DFT results

HSE12s predicts that InGa2Te4 in I-4 has an electronic density of states near the Fermi level (within about 0.4 eV) of 0.449 states/eV per atom.
HSE06 gives a neutral hydrogen interstitial defect in Nb10Ga3Sn3 in P1 (supercell of 32 atoms) an electronic density of states near the Fermi level (within about 0.4 eV) of 0.460 states/eV per atom.
HSE06 gives CaRh2GaGe in I4mm an electronic density of states near the Fermi level (within about 0.4 eV) of 0.319 states/eV per atom.
HSEsol gives a neutral Y interstitial in Y6SbTe3S2 in C2/m (36-atom cell) an electronic density of states near the Fermi level (within about 0.4 eV) of 0.373 states/eV per atom.